{"compound": "monoclinic HfO2", "space_group": "P21/c, no. 14", "system": "Ba_{Hf}-La_{Hf} associate", "method": "r2SCAN meta-GGA", "remark": "the host may rearrange around Ba_Hf–La_Hf(-1)", "metastable (−1/−2) level relative to the valence band maximum [eV]": 0.92}